First-principles data

## Ru(0001), with a quarter layer of O in hcp hollows (2×2), Ru atom (in C5H5Ru; bonded to 5 C, and to O and Ru of the surface) of the adsorbed product of the step RuCp2 → Ru(C5H5)* + C5H5*, coverage 0.99 per nm²
PBEsol ΔSCF on r2SCAN+rVV10 geometries results
remark: its lab check passed, but had no case like this; the product may have lower forms; less sure for a transition metal in a compound
core-level Ru 3d5/2 binding energy (from the Fermi level, calibrated to one measured line): 279.68 eV
core-level Ru 3d5/2 binding-energy shift (relative to the substrate's own line): -0.31 eV

## pristine RuAl(110), surface Ru atom (bonded to 6 Al and 4 Ru, and to 3 C of the adsorbate; 0.1 Å above the adsorbate-free surface's top heavy atom) beside reacted hexafluorobutadiene (split into 3 × F (on Al and Ru) and C4F3 (on Al and Ru)), coverage = 1.00/nm2
r2SCAN ΔSCF on r2SCAN+rVV10 geometries results
remark: its lab check passed, but had no case like this; its calibration, in a metal, may not carry over; other products may be lower
core-level Ru 3d5/2 binding energy (from the Fermi level, calibrated to one measured line): 279.54 eV

## Si3N4(0001) (β phase, NH2: 6.0 nm⁻², NH: 6.0 nm⁻²), Ru atom (in C8H8O2Ru; bonded to 6 C, and to N of the surface) of the adsorbed product of the step Ru(chd)(CO)3 → Ru(chd)(CO)2* + CO (chd = 1,3-cyclohexadiene), coverage = 0.67/nm2
PBEsol ΔSCF on r2SCAN+rVV10 geometries results
remark: its lab check passed, but had no case like this; its calibration, in a metal, may not carry over; the product may have lower forms; less sure for a transition metal in a compound
core-level Ru 3d5/2 binding energy (from the vacuum level of the adsorbate-free surface, calibrated to one measured line): 284.81 eV

## pristine molybdenum (110) substrate, Ru atom (bonded to 7 C, and to Mo of the surface) of intact adsorbed tricarbonyl(1,3-cyclohexadiene)ruthenium, coverage = 0.89/nm2
r2SCAN ΔSCF on r2SCAN+rVV10 geometries results
remark: its lab check passed, but had no case like this; its calibration, in a metal, may not carry over; less sure for a transition metal in a compound
core-level Ru 3d5/2 binding energy (from the Fermi level, calibrated to one measured line): 280.69 eV